Crystal  Symmetry  Case  Method  Remark  E_vac − E_F [eV]
YNi4As2  P42/mnm  (001) surface, 9.3 Å film  HSE06 hybrid DFT  -  4.29
Pt-Au compound Pt2Au  I4/mmm  (100) face, 8.4 Å thick film  HSE06 hybrid DFT  -  5.16
Hf-Ta-Al compound HfTa2Al2  -  (100)-cut slab, ca. 11 Å thick, in the ordered crystal's own setting  mBEEF  -  4.16
WNb2S5Se  Cm  isolated sheet, 1L  r2SCAN+D3(BJ)  doubtful  6.12
Mg2ScZn  I4/mmm  (100) surface, 4.5 Å film  GGA-PBEsol  -  3.67
Ta-Pd-Cu compound TaPd6Cu5  Cmmm  (010) face, 17.6 Å thick film  r2SCAN+SOC  -  4.57
ZrNi3Zn2  P-3m1  (10-10) surface, 10.8 Å film  AM05  -  3.50
Lu-Ag-Sn compound LuAgSn  -  (10-10)-cut slab, roughly 8 Å in thickness, outermost Ag sites occupied by Cu  r2SCAN meta-GGA  -  4.55
Mg-Rh-Cu compound Mg3RhCu2  P4/mmm  (110) face, 8.9 Å thick film  r2SCAN+SOC  -  4.05
Pd-Ag compound Pd7Ag2  -  (10-11)-cut slab, around 11 Å thick, {311} surface in the parent cubic setting, substitutional Li on the outermost Ag sites  r2SCAN meta-GGA  -  4.31
CoAgAl2  Fm-3m  (110) surface, 8.5 Å film  TASK  -  4.47
TaPt  Pmma  (001) surface, 14.9 Å film  HSE06 hybrid DFT  -  3.82
titanium iridium oxide (TiIrO4)  I41md  (110) face, 4.6 Å thick film  GGA-PBEsol  -  6.28
Hf4C3N  P4/mmm  (110) surface, 6.9 Å film  GGA-PBEsol  doubtful  3.39
Y-Rh-Zn compound Y2Rh2Zn  C2/c  (010) face, 8.0 Å thick film  r2SCAN meta-GGA  -  3.36
BaIrCu  C2/m  (100) surface, 15.9 Å film  GGA-PBEsol  -  2.60
Ir3Rh  Pm-3m  (111) surface, 17.6 Å film  HSE06 hybrid DFT  -  5.37
La-Y-Ga compound La4YGa5  P4/mmm  (101) face, 7.2 Å thick film  DFT-LDA  -  3.53
nickel copper telluride (NiCuTe)  F-43m  (110) face, 6.1 Å thick film  r2SCAN meta-GGA  -  4.84
lanthanum manganese germanide (LaMn3Ge2)  P63/mmc  (10-10) face, 3.5 Å thick film  GGA-PBEsol  -  3.91
Ir-Co-Pt-Al compound IrCoPtAl  P4mm  (110) face, 7.8 Å thick film  GGA-PBEsol  -  4.98
SrCa3Rh  P-1  (001) surface, 21.1 Å film  r2SCAN meta-GGA  -  2.61
Y2SbTe(110) slab  P4/mmm  18.3 Å thick film  HSE06 hybrid DFT  doubtful  3.18
lanthanum vanadium nitride (LaVN2)  P3121  (10-10) face, 16.0 Å thick film  GGA-PBEsol  -  3.26
CrGeO4(110) slab  I41md  8.8 Å thick film  DFT-LDA  -  6.72
Ca-Cu-Zn compound CaCu4Zn2  I4/mmm  (101) face, 11.7 Å thick film  WC  -  4.10
Nb-Ru-Cu compound Nb3Ru4Cu  I4/mmm  (100) face, 6.6 Å thick film  r2SCAN meta-GGA  -  4.66
cesium chromium telluride (CsCrTe2)  R-3m  (11-20) face, 4.1 Å thick film  r2SCAN+rVV10  -  3.66
titanium diselenide  -  As dopant on a Se site (AsSe) in a sheet, 1 of 24 replaced  r2SCAN meta-GGA  -  5.76
Sc-Au-In compound ScAuIn  P-6m2  (11-20) face, 4.7 Å thick film  r2SCAN+SOC  -  4.13
UFe4Sn2  P42/mnm  (100) surface, 10.6 Å film  GGA-PBEsol  doubtful  4.15
Ca-Ni-In compound CaNiIn2  -  (001)-cut slab, roughly 8 Å in thickness, outermost In sites occupied by Sn  HSE06 hybrid DFT  -  4.20